Calculated properties

Ba8RhP3Cl4 (R-3m, rhombohedral); r2SCAN+rVV10 shifted to the HSE06 gap; n(E ⊥ c) at 589 nm 3.64; refractive index at 589 nm for light polarized along c 3.34
Ba2Au4GaSn3 (P-4m2, tetragonal); r2SCAN meta-GGA; number of electrons in occupied 5p states per Ba atom 6.0; DOS-weighted average of E − EF over occupied Ba 5p states -13.62 eV; number of electrons in occupied 5d states per Au atom 9.7; DOS-weighted average of E − EF over occupied Au 5d states -4.82 eV; number of electrons in occupied 4s states per Ga atom 1.5; DOS-weighted average of E − EF over occupied Ga 4s states -5.74 eV
Nb2MoTe4Se2 (R3m, rhombohedral); r2SCAN+rVV10; G-modulus 22.3 GPa; modulus of elasticity in tension 55.5 GPa; Poisson ratio 0.25; density 6.99 g/cm3; bulk modulus under hydrostatic loading 32.2 GPa; universal anisotropy index A^U 1.6
VPd5P (P4/mmm); r2SCAN meta-GGA; mean V Bader volume 10.5 Å3; mean Pd Bader volume 16.2 Å3; mean P Bader volume 12.4 Å3
La2C (R-3m, rhombohedral); r2SCAN+rVV10; ħω_p 3.55 eV; root mean square (RMS) electron velocity on the Fermi surface 4.80 ×10⁵ m/s; λ × ρ0 19.3 ×10⁻¹⁶ Ω m²; lowest free-carrier plasma energy 2.58 eV; maximum plasma frequency 3.95 eV; ρλ product along the best axis 15.9 ×10⁻¹⁶ Ω m²
K2Cu3US5 (Cmcm, orthorhombic); r2SCAN meta-GGA; total magnetic moment per atom 0.00 μB per atom
SrMg4AgZn2 (R-3m, rhombohedral); r2SCAN meta-GGA; ε″ (interband, 3 eV) 6.3; ε″ (interband, 5 eV) 1.7
C7H12ClCuN5O6 (P-1, triclinic); r2SCAN+rVV10; number of electrons in occupied 3d states per Cu atom 9.3; occupied Cu 3d band center relative to the valence band maximum -2.02 eV; number of electrons in occupied 2p states per C atom 2.3; occupied C 2p band center relative to the valence band maximum -6.55 eV; number of electrons in occupied 2p states per O atom 4.8; occupied O 2p band center relative to the valence band maximum -4.53 eV
LiTlNbCl6 (P-31c, trigonal); r2SCAN+rVV10 shifted to the HSE06 gap; n(E ⊥ c) at 589 nm 1.82; refractive index at 589 nm for light polarized along c 1.97
CoCu (P-3m1, trigonal); r2SCAN meta-GGA; Co 3d projected DOS at the Fermi level (states/eV per Co atom) 0.80; Cu 3d projected DOS at the Fermi level (states/eV per Cu atom) 0.12
SrVO3 (P4/mbm, tetragonal); r2SCAN+U; number of electrons in occupied 3d states per V atom 3.0; occupied V 3d band center relative to the valence band maximum -3.71 eV; number of electrons in occupied 2p states per O atom 5.1; occupied O 2p band center relative to the valence band maximum -3.58 eV
Zr6Ir7Al16 (Fm-3m, cubic); r2SCAN meta-GGA; mean atomic volume 16.0 Å³ per atom
Tl2VHCl6 (P2_1/c, monoclinic); r2SCAN+U+rVV10 shifted to the HSE06 gap; refractive index extrapolated to infinite wavelength 1.96; high-frequency dielectric constant ε∞ 3.82; index of refraction at 589 nm 2.04; Δn (long-wavelength limit) 0.196; Δn(589 nm) 0.269; E_onset (direct absorption, α = 1/μm) 2.58 eV
TlFe2S3 (P2_1/m, monoclinic); r2SCAN meta-GGA; total magnetic moment per atom 0.00 μB per atom
Ba4Rh2AuZn (P-6m2, hexagonal); r2SCAN+rVV10; first-neighbor distance r(Rh–Au) 2.61 angstrom; first-neighbor distance r(Rh–Zn) 2.61 angstrom; first-neighbor distance r(Ba–Rh) 3.32 angstrom; first-neighbor distance r(Ba–Zn) 3.32 angstrom
WNi3Rh (P2_1/m, monoclinic); r2SCAN meta-GGA; reflectivity for light of wavelength 450 nm 64 %; reflectivity for light of wavelength 550 nm 62 %; reflectivity for light of wavelength 633 nm 61 %; reflectivity for light of wavelength 650 nm 61 %